Computed values

PBEsol+SOC gives tetragonal ordered Ga0.5Al0.5N (space group #123) a calculated smallest direct gap of 2.232 eV.
r²SCAN predicts that orthorhombic La4Cu2AuGe (space group #25) has a density of states within about 0.4 eV of the Fermi level of 0.979 states/eV per atom and a highest zone-centre vibration of the computed cell of 152.2 cm⁻¹.
GGA-PBEsol predicts that rhombohedral SrNiBr6 (space group #166) has a bulk modulus of 17 GPa.
HSE predicts that tetragonal Cd4Cu (space group #139) (in the Au4Cu lattice) has a calculated band gap of 0.00 eV.
HSE predicts that Al5P2AsSb2 (space group R3m) (-2% biaxial strain in the (0001) plane) has a calculated smallest direct gap of 1.238 eV, an energy relative to the unstrained cell of 9.765 meV/atom and a mean in-plane stress, positive in tension of -3.279 GPa.
rVV10+SOC gives NbV2S6 (space group R-3) a net moment of 0.19 μB per atom.
PET-OMAD-S (machine-learned potential) predicts that hexagonal Ti2Se (space group #194) (in the Ti2Te lattice) has a lowest optical phonon at the zone centre (negative if imaginary) of 78.72 cm⁻¹.
HSE gives BaSrPb2Br8 (space group P-1) a calculated band gap of 3.85 eV.